Task: estimate the HSE06 ΔSCF on r2SCAN geometries result for an O atom (of a hydroxyl; neighbours Ga at 1.90 Å (which has 4 O), Ga at 1.90 Å (4 O); H at 0.969 Å; 0.97 Å from the defect) at interstitial H (charge +1; as a hydroxyl; nearest metals Ga at 2.5 Å, Ga at 2.5 Å, Ga at 2.8 Å, Zn at 3.1 Å and Zn at 3.3 Å) in amorphous gallium zinc oxide with an atomic Ga:Zn ratio of 5:1 (remark: a learned potential made the glass; without the cell's charged background, about 0.2 eV higher per unit of positive charge).
Answer: O 1s binding energy relative to the average for oxygen in the defect-free film 2.14 eV

Task: estimate the r2SCAN+rVV10 result for initially bare Co(0001), after adsorbing 19.0 H per nm² (0.63 nm² cell) (remark: from a provisional projection).
Answer: initial mean ICOHP of intact Co–Co backbonds, surface Co later bonded to 3 added H -1.26 eV and post-modification mean ICOHP of surviving Co-Co back bonds at surface Co bonded to 3 added H -1.00 eV

Q: What does PBE0-D3(BJ)/SMD//B3LYP-D4 with no outer waters give for the aqueous conversion of [TiCl3(OH)2(H2O)]²⁻ (distorted octahedral, doublet) to [TiCl3(OH)2]²⁻ (trigonal bipyramidal, doublet) (H₂O(l) used to balance the equation) (remark: not checked against measurements)?
A: The standard Gibbs energy difference (products − reactants) at 25 °C is -14.4 kJ mol⁻¹.

Task: estimate the r2SCAN+rVV10 result for rock-salt CaO with 2 Mg for Ca in 16 formula units (one quasi-random cell, stress-free) (remark: not checked against measurements).
Answer: formation energy with respect to 0.875 rocksalt CaO + 0.125 rocksalt MgO 90.0 meV per formula unit

Task: estimate the DLPNO-CCSD(T)/CBS//B3LYP-D4 plus ωB97M-V/SMD solvation result for the acidic hydrolysis of Si(OH)3-OH at the Si-O bond by H3O⁺ in aqueous solution (associative pathway, 4 additional explicit waters, etchant concentration 1 mol/L) (remark: this method missed its lab check; the change with temperature is unreliable; probably too high, as the hydronium must stay beside the bond).
Answer: common logarithm of the transition-state theory (TST) rate per bond per second in 1 molar etchant at 80 °C -0.1 and common logarithm of the transition-state theory (TST) rate per bond per second in 1 molar etchant at 160 °C 0.4

Q: What does HSE06 band edges on the r2SCAN+rVV10 line-up give for a wurtzite AlN(0001) capacitor with short-circuited Pt(111) electrodes (8 cation planes thick, fcc Pt strained to fit the film, single domain, with 1/3 F added for each outermost cation at its top interface, polarized away from the top interface) (remark: this method missed its lab check; an interface reacted)?
A: The electron Schottky barrier height with polarization pointing away from the interface is 3.15 eV, the n-type SBH (polarization into the interface) is 3.62 eV, the E_F − E_V at the interface that the polarisation points away from is 2.54 eV and the hole injection barrier at the electrode to which the polarization points is 2.06 eV.

Task: estimate the r²SCAN result for silver at a Σ5 coincidence-site-lattice symmetric tilt boundary in fcc Ir, (310) plane and [001] tilt axis (Ir-site substitution, solute areal density 4.28 nm⁻²) (remark: the solute changed the boundary's structure).
Answer: minimum Ag–Ir separation 2.76 angstrom, Ag solute Bader net charge 0.27 e and solute-induced expansion normal to the boundary (relative to the clean boundary) 0.04 angstrom

Task: estimate the RPBE//r2SCAN+rVV10 result for the reaction O-H* + Sn(NEtMe)4 → O-Sn(NEtMe)3* + HNEtMe (first ligand exchange) on hydroxylated rutile SnO2(110), with 4.7 terminal OH and 4.7 bridging OH per nm² (1.29 nm² cell) (remark: r2SCAN+rVV10 missed its lab check on barriers; a barrierless path may exist; a lower path may exist; other bonds change too; sensitive to the slab's thickness).
Answer: effective energy barrier including the desorption step (largest climb from any state to any later state) 0.82 eV